HSE06 run on TaBa₂S₂Se₂ in I4/mmm finished: lowest optical phonon at the zone centre (negative if imaginary) = 60.43 cm⁻¹
PBEsol run on Hf5TiS6 in P-62m, -1% biaxial strain in the (0001) plane finished: lowest optical phonon at the zone centre (negative if imaginary) = 135.5 cm⁻¹